Simulation summary

compound	symmetry	system	functional	remark	formation enthalpy [eV]
Si2GeN4	P21/m	neutral O interstitial, 28-atom cell, from the pure elements	DFT-PBEsol	-	1.22
rhombohedral In₂O₃	-	neutral oxygen vacancy defect, O-rich limit, 40-atom supercell	revPBE+D3(BJ)	doubtful: it includes the strain energy of another functional's geometry	3.54